Computed values

compound; symmetry; method; result; measured
AlPdZr₄; I422, tetragonal; PET-OMat, harmonic (on a structure that the potential relaxed and DFT didn't); "lowest Γ-point optical phonon frequency from a machine-learned potential (negative if imaginary) 88 1/cm; highest Γ-point phonon frequency without LO-TO splitting (machine-learning potential) 331 1/cm; MLIP-predicted frequency of the softest cell-doubling mode (negative for an unstable mode) 57 1/cm; most negative phonon frequency (MLIP, 0 if no imaginary modes) 0 1/cm; phonon ω_max (MLIP) 331 1/cm; ⟨ωph⟩ (ML potential) 147 1/cm"; -
Al₃Co₂Na₅O₁₀; C2/m, monoclinic; DD-r²SCANH; DD-r²SCANH direct–fundamental gap difference Eg,dir − Eg 0.00 eV; -
O₂Pt; C2/m, monoclinic; r2SCAN; E_form -0.58 eV atom⁻¹; O2Pt (phase not stated): formation enthalpy -133.3 kJ/mol
C₄KTl; P3̄m1, trigonal; r²SCAN, from the optical spectrum; plasma frequency ωp of the free electrons 3.16 eV; -